* O3-NaCoO₂ in R3̄m, -0.5% uniaxial strain along [1-100]: PBEsol a-axis lattice constant 2.881 angstrom, c lattice constant 15.40 angstrom, mass density 5.112 g/cm3, average nearest-neighbor distance ⟨dNN⟩ 2.018 angstrom, shortest Co–neighbor distance in the first coordination shell 1.921 angstrom, distance from cobalt to the furthest atom in its first coordination sphere 1.925 angstrom [experimental value: unstrained NaCoO2 (rhombohedral, ABCABC oxygen packing, R-3m): a = 2.88, c = 15.58 Å (powder)]
* WSiO4 in I41md, Imm2 order: MVS (remark: doubtful: a label or description may not fit the structure that was computed) computed energy gap 1.39 eV
* LiVTe2 in P-3m1: r²SCAN mass density 5.897 g/cm3, average nearest-neighbor distance ⟨dNN⟩ 2.736 angstrom, a-axis lattice constant 3.694 angstrom, c lattice constant 29.84 angstrom
* Cu₂CoPbSe₄ in I4̄2m: PET-OMat-S (machine-learned potential) bulk modulus 55 GPa
* SnTeSe in P3̄m1: MN15-L electronic density of states near the Fermi level (within about 0.4 eV) 0.384 states/eV per atom
* Sr4AuIn3 in Pmm2: SCAN+rVV10 electronic density of states near the Fermi level (within about 0.2 eV) 0.653 states/eV per atom
* CaLa₂IrO₆ in R3̄: MACE-MPA-0 (machine-learned potential) minimum optical phonon frequency ω_min at the Γ point (imaginary modes negative) 86.46 cm-1
* Ge₂SSe₃ in Pm: rev-vdW-DF2 volume 22.1 Å³/atom